SiClN(CH$_{3}$)$_{2}$(a) → N(CH$_{3}$)$_{2}$(a) + SiCl(a) at the Si-terminated Mo$_{5}$Si$_{3}$(110) surface by rev-vdW-DF2 => N-Si separation at the saddle point for the dissociating bond 2.52 Å, magnitude of the TS imaginary frequency with the slab atoms held fixed 135 1/cm, net adsorbate charge at the transition state from Bader analysis -0.57 e, change in forward activation energy on including zero-point energy -0.01 eV